DFT results

## Ga8AsSb7 (Amm2, #38), neutral gallium monovacancy (site 2 of 5), vs. pure elements, 32 atoms/cell
hybrid DFT (HSE06) results
remark: doubtful: a missing or small moment may come from starting with too little spin, or none
formation energy E_f: 2.93 eV

## intermetallic Fe3PtNi4 (R-3m, #166), neutral iron monovacancy, vs. pure elements, 32 atoms/cell
DFT (PBEsol) results
formation energy E_f: 1.59 eV

## lead cadmium sulfide Pb4CdS5 (Immm, #71), neutral interstitial lead, vs. pure elements, 30 atoms/cell
MS0 results
remark: doubtful: it includes the strain energy of another functional's geometry
formation energy E_f: 2.17 eV

## Pt2Ge (I4/mmm), neutral O interstitial, 24-atom cell, Ge-rich
DFT (PBEsol) results
formation energy E_f: 0.86 eV

## Ba2Pd4Zn3Ga (P-4m2), neutral Zn-on-Pd antisite (site 3 of 3), 30-atom cell, from the pure elements
r2SCAN+SOC results
remark: doubtful: it includes the strain energy of another functional's geometry
formation energy E_f: 1.05 eV

## LaRuPd2Al4 (R-3m), neutral Al-on-Ru antisite, 32-atom cell, from the pure elements
DFT (r2SCAN) results
formation energy E_f: 1.87 eV

## VS2N3Br2 (P-1, #2), neutral sulfur-on-nitrogen antisite defect (site 2 of 3), vs. pure elements, 32 atoms/cell
r2SCAN+D3(BJ) results
formation energy E_f: -0.04 eV

## lanthanum indium carbide La9In3C2 (P-3m1, #164), neutral interstitial indium, vs. pure elements, 28 atoms/cell
DFT (r2SCAN) results
formation energy E_f: 1.05 eV

## SrCa4S5 (C2/m), neutral Li interstitial, 30-atom cell, from the pure elements
BLYP results
remark: doubtful: it includes the strain energy of another functional's geometry
formation energy E_f: 1.21 eV

## Cs4SSe (R-3m), neutral Cs vacancy (10-fold site), 24-atom cell, from the pure elements
hybrid DFT (HSE06) results
remark: doubtful: it includes the strain energy of another functional's geometry
formation energy E_f: 2.72 eV

## Mg3InAlN4 (Cc), neutral N vacancy (next to 2 Al and 3 Mg), 36-atom cell, from the pure elements
AM05 results
remark: doubtful: it includes the strain energy of another functional's geometry
formation energy E_f: 4.53 eV

## zirconium vanadium molybdenum nitride ZrV3Mo2N6 (P3m1, #156), neutral zirconium monovacancy, vs. pure elements, 48 atoms/cell
PET-MAD-S 1.6 (machine-learned potential) results
formation energy E_f: 1.61 eV